We ran r²SCAN+rVV10 on a top Co atom (originally bonded to 5 Cl) carrying 1 dmae (the surface has 1 Cl fewer; dmae = 2-dimethylaminoethoxide) on (10-14) CoCl$_2$ (surface unit cell of 1.49 nm²) and found that its Bader charge on Co is 1.23 e, its sum of the Bader charges of the ligands is -0.52 e, its outward movement of the Co atom is -0.14 angstrom, its d$_{min}$(Co–surface) is 2.29 angstrom and its number of remaining Co–surface bonds is 4.